Al1 Rh1 in Pm$\bar{3}$m, Ga solute, element-rich limits at μ$_i$ = μ$_i$(pure element) or where a vacancy formation energy reaches zero, other compounds neglected; PBEsol on r²SCAN geometries (remark: the same calculation in r2SCAN missed its lab check); equilibrium activation energy Q for diffusion via Al vacancies in the Rh-rich limit, measured from its lowest-energy site 2.08 eV; equilibrium activation energy Q for diffusion via Al vacancies in the Al-rich limit, measured from its lowest-energy site 4.02 eV
Al1 Os1 in Pm$\bar{3}$m, Mo solute, element-rich limits at μ$_i$ = μ$_i$(pure element) or where a vacancy formation energy reaches zero, other compounds neglected; RPBE on r²SCAN geometries (remark: the same calculation in r2SCAN missed its lab check); equilibrium activation energy Q for diffusion via Al vacancies in the Os-rich limit, measured from its lowest-energy site 6.61 eV; equilibrium activation energy Q for diffusion via Al vacancies in the Al-rich limit, measured from its lowest-energy site 7.75 eV